DFT results

insertion reaction Al(CH3)2Cl + SiHCl → Al(SiHCl2)(CH3)2 in the gas phase by r²SCAN-D4//ωB97X-D3(BJ) => 298 K reaction enthalpy -130.0 kJ/mol
the gas-phase oxidative addition Rh(Me-amd)(CO)2 + HBr → RhH(Me-amd)Br(CO)2, Me-amd: N,N'-dimethylacetamidinate by r²SCAN-D4//ωB97X-D3(BJ) (remark: the same calculation in ωB97M-V missed its lab check on transition metals' reaction enthalpies; the path may end in a higher isomer of the product) => 298 K reaction enthalpy -54.0 kJ/mol
ligand-exchange pathway from ScHCl2 + AlH3 to ScH2Cl + AlH2Cl in the gas phase by PBE0-D3(BJ)//ωB97X-D3(BJ) (remark: not checked against measurements) => 298 K reaction enthalpy 65.9 kJ/mol
gas-phase insertion Pt(CH3)3Cp + SiCl2 → Pt(SiCl2CH3)(CH3)2Cp by PBE0-D3(BJ)//ωB97X-D3(BJ) (remark: the same calculation in ωB97M-V missed its lab check on transition metals' reaction enthalpies) => 298 K reaction enthalpy -309.1 kJ/mol
gas-phase protolysis Pt(MeCp)(CH3)3 + (CH3)3CNH2 → Pt((CH3)3CNH)(MeCp)(CH3)2 + CH4 by PW6B95-D3(BJ)//ωB97X-D3(BJ) (remark: the same calculation in ωB97M-V missed its lab check on transition metals' reaction enthalpies) => 298 K reaction enthalpy 21.3 kJ/mol
gas-phase protolysis Nb((CH3)3CN)(N(CH3)2)3 + (CH3)2NNH2 → Nb(CH3N(CH3)NH)((CH3)3CN)(N(CH3)2)2 + HN(CH3)2 by ωB97M-V//ωB97X-D3(BJ) (remark: this method missed its lab check on transition metals' reaction enthalpies) => 298 K reaction enthalpy -36.8 kJ/mol, Gibbs free energy of the products relative to the reactants at 100 °C and 1 bar -31.1 kJ/mol, Gibbs free energy of the products relative to the reactants at 200 °C and 1 bar -29.7 kJ/mol, Gibbs free energy of the products relative to the reactants at 300 °C and 1 bar -28.4 kJ/mol, Gibbs free energy of the products relative to the reactants at 400 °C and 1 bar -27.1 kJ/mol
ligand-exchange pathway from Al(C2H5)(CH3)Cl + Zn(C2H5)2 to Al(C2H5)2Cl + Zn(C2H5)(CH3) in the gas phase by PW6B95-D3(BJ)//ωB97X-D3(BJ) (remark: not checked against measurements) => 298 K reaction enthalpy -3.1 kJ/mol
the gas-phase abstraction Mo((CH3)3CN)2Cl2 + OH → Mo(CH3C(CH2)(CH3)N)((CH3)3CN)Cl2 + H2O by ωB97M-V//ωB97X-D3(BJ) (remark: this method missed its lab check on transition metals' reaction enthalpies; a species has a lower, rearranged form) => 298 K reaction enthalpy -61.0 kJ/mol, Gibbs free energy of the products relative to the reactants at 100 °C and 1 bar -68.1 kJ/mol, Gibbs free energy of the products relative to the reactants at 200 °C and 1 bar -70.1 kJ/mol, Gibbs free energy of the products relative to the reactants at 300 °C and 1 bar -72.3 kJ/mol, Gibbs free energy of the products relative to the reactants at 400 °C and 1 bar -74.5 kJ/mol